First-principles data

ordered ZrS1.5Se0.5 (Pmn2_1, No. 31) by HSE06+D3 → theoretical minimum direct energy gap 1.612 eV
CHf2N2V (P3m1, No. 156), (11-20) facet, 6.3 Å film by r2SCAN meta-GGA → mean density of states in a window of roughly ±0.2 eV centred on EF 0.481 states/eV per atom
K2NaRhH6 (P-3m1), neutral H vacancy, 30-atom cell by GW (G₀W₀@r2SCAN) (remark: doubtful) → theoretical max. energy gap near EF 2.603 eV
Rb2S4Zn3 (Ibam, No. 72), neutral vacancy on the Zn sublattice (site 1 of 2), 36-atom cell by DFT (PBEsol) → total spin magnetic moment of the cell 2 μ_B, largest on-site spin moment 0.242 μ_B
CoNi4 (I4/m, No. 87), (0 0 1) facet, 5.2 Å film by r2SCAN meta-GGA → surface energy per unit area 2.54 J/m2
Ag2BaGaSn (P4/nmm, No. 129), (1 0 0) facet, 11.8 Å film by r2SCAN+SOC → theoretical energy band gap 0.00 eV
Cd4Mg3O8Zn (Pmm2, No. 25), F substitutional on O (next to 5 Cd and 1 Zn), 12.5% F by r2SCAN meta-GGA → theoretical electronic gap between occupied and empty levels 0.000 eV
MoCo2Pt (I-4m2) by BLYP → mean density of states in a window of roughly ±0.2 eV centred on EF 1.125 states/eV per atom, ⟨vF⟩ 2.479 10⁵ m/s, spin polarization near EF -31.48 %, largest on-site spin moment 1.075 μ_B
BiBrMnS2 (C2/m, No. 12), neutral vacancy on the S sublattice (4-fold site), 30-atom cell by r2SCAN meta-GGA (remark: not the ground state) → average outward breathing displacement of the defect's nearest neighbours -0.050 Å, maximum displacement of a host atom from its unrelaxed position 0.311 Å
AuCa2Cu3Ge4 (P-4m2, No. 115), Pt substitutional on Au, 1 in 4 by SG4 → mean density of states in a window of roughly ±0.4 eV centred on EF 0.382 states/eV per atom
Al2Ge2O8Sr (P-3, No. 147) by r2SCAN meta-GGA → enthalpy of formation -2.67 eV per atom
ilmenite-type zinc metastannate, Fe substitutional on Zn, 1 in 8 by r2SCAN meta-GGA → total spin magnetic moment of the cell 4.074 μ_B, largest on-site spin moment 3.600 μ_B
BiIrSc (F-43m, No. 216), (1 1 0) facet, 4.5 Å film by r2SCAN meta-GGA → mean density of states in a window of roughly ±0.2 eV centred on EF 0.973 states/eV per atom
palladium(II) selenide (R3m, No. 160), (11-20) facet, 10.6 Å film by r2SCAN meta-GGA → theoretical energy band gap 0.00 eV [observed: bulk PdSe (P42/m): band gap = 0.2 eV (thermal gap)]
AlHf4P (I422, No. 97), (1 0 0) facet, 9.8 Å film by HSE06 hybrid DFT → theoretical energy band gap 0.00 eV
InNSc2 (P6_3/mmc, No. 194), (10-10) facet, 8.4 Å film by DFT-LDA (remark: doubtful: it includes the strain energy of another functional's geometry) → surface energy per unit area 2.00 J/m2
La2Mg2N2OS (Pm, No. 6) by r2SCAN meta-GGA → atomic volume 18.6 A^3/atom
Mn4Co3Ni (I4/mmm) by PET-OMat-S (machine-learned potential) → elastic stiffness c44 107.8 GPa, Poisson's ratio νH in the Hill approximation 0.283, aggregate compressional wave velocity VP 5.945 km s⁻¹, S-wave velocity of the polycrystalline material 3.269 km s⁻¹, θD from the mean sound velocity 476.1 K
ordered InTe0.5Se0.5 (Cm, No. 8), sheet, 4 layers by rVV10 → harmonic mean of the directional hole effective masses 0.446 m0
Co4NiSi10 (I4/mmm, No. 139), Mn substitutional on Co (site 1 of 2), 25% Mn by DFT (PBEsol) → mean density of states in a window of roughly ±0.4 eV centred on EF 0.392 states/eV per atom, spin polarization near EF -20.30 %, total spin magnetic moment of the cell 1.834 μ_B, largest on-site spin moment 1.727 μ_B
Ba3Se2Po (P-3m1), neutral Se-on-Po antisite, 24-atom cell, from the pure elements by r2SCAN meta-GGA → formation enthalpy -0.97 eV
CoCuSn4 (R-3m, No. 166) by DFT (PBEsol) → elastic stiffness c33 119.7 GPa, elastic stiffness c44 39.12 GPa, Poisson's ratio νH in the Hill approximation 0.336, aggregate compressional wave velocity VP 4.036 km s⁻¹, S-wave velocity of the polycrystalline material 2.007 km s⁻¹, θD from the mean sound velocity 245.9 K
CrNb4Si3, (101) film, about 9 Å thick by HSE06 hybrid DFT (remark: doubtful: this k-mesh is coarse for a metal) → work function φ 4.15 eV
Cd5ZnS3Se3 (Cm), neutral Cd vacancy (site 4 of 5), 24-atom cell, from the pure elements by vdW-DF2 (remark: doubtful: it includes the strain energy of another functional's geometry) → formation enthalpy 2.82 eV